DFT results

At the CCSD(T)//ωB97X-D3(BJ) level, the gas-phase DEA reaction MoCl3I + e⁻ → MoCl3⁻ + I (remark: not checked against measurements; a large triples correction) shows a thermochemical threshold energy at 0 K of -0.41 eV.

At the r2SCAN+rVV10 level, Sc-doped AlN in the planar-constrained layered hexagonal phase (50% cation substitution, dopants sequentially filling neighboring (0001) planes) (stress-free, Al24Sc24N48 cell) shows a mean Bader charge of Sc of 1.88 e, a mean Bader charge of Al of 2.50 e and a mean Bader charge of N of -2.19 e.

According to r2SCAN ΔSCF, a Ga_{Si}-H_{i} pair in zinc-blende Si0.5Ge0.5 (an ordered alloy, charge 0, atom: Ge with 3 Si at 2.38 to 2.39 Å and 1 Ga at 2.39 Å, 2.4 Å from the defect) (remark: such values missed their lab check; one k-point can split like atoms by about 0.3 eV) has a core-level Ge 2p binding-energy shift (relative to the perfect crystal) of -0.26 eV, an initial-state part of the Ge 2p shift (relative to the perfect crystal) of -0.23 eV and a final-state (screening) part of the Ge 2p shift (relative to the perfect crystal) of -0.03 eV.

At the r2SCAN+rVV10 level, Ir cluster with 5 atoms on Ru(0001) (lowest form found, unreacted with the surface) (remark: this method missed its lab check; a larger cell may hold a lower, longer shape) shows a binding energy per atom against isolated adatoms (positive if bound) of 0.56 eV, an energy to detach one atom as an isolated adatom of 1.01 eV, an energy per atom relative to the bulk metal of 0.88 eV, a binding energy per atom against free atoms (positive if bound) of 6.70 eV and an energy to split into adsorbed clusters of 3 and 2 atoms of 1.30 eV.